{"formula": "C19H17NO2", "sg": "P-1", "xc": "r²SCAN+rVV10", "average QTAIM charge of C [e]": 0.15, "average QTAIM charge of H [e]": 0.05, "average QTAIM charge of O [e]": -1.23, "average QTAIM charge of N [e]": -1.33}
{"formula": "Nb2Rh9Cu", "sg": "No. 123", "xc": "r²SCAN", "average QTAIM charge of Nb [e]": 1.52, "average QTAIM charge of Rh [e]": -0.36, "average QTAIM charge of Cu [e]": 0.23}
{"formula": "C6H20N4Si", "sg": "No. 2", "xc": "r²SCAN+rVV10", "average QTAIM charge of N [e]": -0.98, "average QTAIM charge of H [e]": 0.05, "average QTAIM charge of Si [e]": 3.09, "average QTAIM charge of C [e]": -0.04}
{"formula": "Dy3CuSiSe7", "sg": "P63", "xc": "r²SCAN", "average QTAIM charge of Dy [e]": 1.90, "average QTAIM charge of Cu [e]": 0.27, "average QTAIM charge of Si [e]": 2.24, "average QTAIM charge of Se [e]": -1.17}
{"formula": "NbCoRhZn", "sg": "No. 216", "xc": "r²SCAN", "average QTAIM charge of Nb [e]": 1.26, "average QTAIM charge of Co [e]": -0.29, "average QTAIM charge of Rh [e]": -1.12, "average QTAIM charge of Zn [e]": 0.14}
{"formula": "Mo2N", "sg": "I41/amd", "xc": "r²SCAN", "average QTAIM charge of Mo [e]": 0.78, "average QTAIM charge of N [e]": -1.57}
{"formula": "Ba5Se4Br", "sg": "No. 71", "xc": "r²SCAN+rVV10", "average QTAIM charge of Ba [e]": 1.37, "average QTAIM charge of Se [e]": -1.49, "average QTAIM charge of Br [e]": -0.90}
{"formula": "CaPbSiO5", "sg": "No. 15", "xc": "r²SCAN", "average QTAIM charge of Ca [e]": 1.66, "average QTAIM charge of Pb [e]": 2.25, "average QTAIM charge of Si [e]": 3.30, "average QTAIM charge of O [e]": -1.44}
{"formula": "La3Ru2Au", "sg": "No. 123", "xc": "r²SCAN", "average QTAIM charge of La [e]": 1.27, "average QTAIM charge of Ru [e]": -1.36, "average QTAIM charge of Au [e]": -1.09}
{"formula": "Sr2Pd3Ga5", "sg": "Ibam", "xc": "r²SCAN", "average QTAIM charge of Sr [e]": 1.38, "average QTAIM charge of Pd [e]": -0.89, "average QTAIM charge of Ga [e]": -0.02}
{"formula": "CaYCuSeS2", "sg": "No. 63", "xc": "r²SCAN", "average QTAIM charge of Ca [e]": 1.54, "average QTAIM charge of Y [e]": 1.98, "average QTAIM charge of Cu [e]": 0.32, "average QTAIM charge of Se [e]": -1.22, "average QTAIM charge of S [e]": -1.31}
{"formula": "NiIr3Sb12", "sg": "No. 148", "xc": "r²SCAN+rVV10", "average QTAIM charge of Ni [e]": -0.23, "average QTAIM charge of Ir [e]": -0.88, "average QTAIM charge of Sb [e]": 0.24}
{"formula": "C10H6Cu3N16O4", "sg": "No. 14", "xc": "r²SCAN+rVV10", "average QTAIM charge of Cu [e]": 1.13, "average QTAIM charge of C [e]": 0.83, "average QTAIM charge of O [e]": -1.23, "average QTAIM charge of N [e]": -0.48, "average QTAIM charge of H [e]": 0.16}
{"formula": "Y2PdAu", "sg": "P4/mmm", "xc": "r²SCAN", "average QTAIM charge of Y [e]": 1.69, "average QTAIM charge of Pd [e]": -1.61, "average QTAIM charge of Au [e]": -1.78}
{"formula": "SrBi2PtO6", "sg": "No. 146", "xc": "r²SCAN", "average QTAIM charge of Sr [e]": 1.60, "average QTAIM charge of Bi [e]": 1.87, "average QTAIM charge of Pt [e]": 1.59, "average QTAIM charge of O [e]": -1.15}
{"formula": "Ca3PdAl3", "sg": "No. 12", "xc": "r²SCAN", "average QTAIM charge of Ca [e]": 1.33, "average QTAIM charge of Pd [e]": -2.65, "average QTAIM charge of Al [e]": -0.45}
{"formula": "La2CoZnIn", "sg": "P4/mmm", "xc": "r²SCAN", "average QTAIM charge of La [e]": 1.15, "average QTAIM charge of Co [e]": -0.98, "average QTAIM charge of Zn [e]": -0.26, "average QTAIM charge of In [e]": -1.06}
{"formula": "K4Na2BiSb", "sg": "No. 187", "xc": "r²SCAN+rVV10", "average QTAIM charge of K [e]": 0.71, "average QTAIM charge of Na [e]": 0.75, "average QTAIM charge of Bi [e]": -2.14, "average QTAIM charge of Sb [e]": -2.18}
{"formula": "Mg2Pt3Ge", "sg": "No. 166", "xc": "r²SCAN", "average QTAIM charge of Mg [e]": 1.63, "average QTAIM charge of Pt [e]": -1.22, "average QTAIM charge of Ge [e]": 0.40}
{"formula": "Co4AmO8", "sg": "No. 12", "xc": "r²SCAN+U", "average QTAIM charge of Co [e]": 1.49, "average QTAIM charge of Am [e]": 2.39, "average QTAIM charge of O [e]": -1.05}
{"formula": "Y5Ir2In", "sg": "No. 140", "xc": "r²SCAN", "average QTAIM charge of Y [e]": 1.46, "average QTAIM charge of Ir [e]": -2.52, "average QTAIM charge of In [e]": -2.23}
{"formula": "Sc2Zn2Al", "sg": "No. 127", "xc": "r²SCAN", "average QTAIM charge of Sc [e]": 1.48, "average QTAIM charge of Zn [e]": -1.50, "average QTAIM charge of Al [e]": 0.04}
{"formula": "Sr2La2Mn4O11", "sg": "No. 139", "xc": "r²SCAN+U", "average QTAIM charge of Sr [e]": 1.61, "average QTAIM charge of La [e]": 2.17, "average QTAIM charge of Mn [e]": 1.75, "average QTAIM charge of O [e]": -1.32}
{"formula": "Pd3PtGe2", "sg": "Ibam", "xc": "r²SCAN", "average QTAIM charge of Pd [e]": -0.16, "average QTAIM charge of Pt [e]": -0.57, "average QTAIM charge of Ge [e]": 0.52}